Simulation summary

With LDA, we obtain for ordered Sn0.5Ge0.5S (space group Pm) (remark: doubtful: the gap is so narrow that the bands may be crossed or inverted) a calculated band-gap energy of 0.07 eV.
Calculations on ZnPSe3 (space group R-3) with rVV10 yield a directionally averaged hole effective mass (harmonic mean) of 0.680 m_0, a Hill shear modulus of 15.19 GPa, an E_VRH of 39.37 GPa, a stiffness matrix element C11 of 88.60 GPa, a stiffness matrix element C12 of 36.64 GPa and a stiffness matrix element C13 of 11.21 GPa.